Simulation summary

According to r2SCAN meta-GGA, tantalum nickel germanide (TaNi15Ge4) (P4/mmm, #123) has an interband contribution to ε2 at 0.5 eV of 24, an interband contribution to ε2 at 0.75 eV of 47, an interband contribution to ε2 at 1 eV of 58, an interband contribution to ε2 at 1.25 eV of 70, an interband contribution to ε2 at 1.5 eV of 53 and an interband contribution to ε2 at 2 eV of 26. According to r2SCAN meta-GGA, calcium nickel rhodium arsenide (CaNiRhAs2) (P4/nmm, #129) has a volume per atom of 17 Å^3/atom. At the r2SCAN meta-GGA level, the Ni-Zn-Ga compound NiZnGa4 (P4/mcc, #124) shows an interband contribution to ε2 at 0.5 eV of 90, an interband contribution to ε2 at 0.75 eV of 65, an interband contribution to ε2 at 1 eV of 42, an interband contribution to ε2 at 1.25 eV of 32, an interband contribution to ε2 at 1.5 eV of 36 and an interband contribution to ε2 at 2 eV of 30. According to r2SCAN meta-GGA, the Mg-Au-Ga compound Mg3Au12Ga (P4/mmm, #123) has an Au 5d partial density of states at the Fermi level per eV per Au atom of 0.092, a Ga 4s partial density of states at the Fermi level per eV per Ga atom of 0.16 and a Ga 4p partial density of states at the Fermi level per eV per Ga atom of 0.55.